In3AlSb4 (Cm) (Cm ordering, 33% unlike pairs) was studied in PET-OMAD-S (machine-learned potential), where its energy relative to the Cm order with 42% unlike pairs equals 0.483 meV/atom. Within rSCAN, Y2GeSiO7 (Cm) (+3% uniaxial strain along [001]) is found to have a calculated smallest direct gap of 5.132 eV.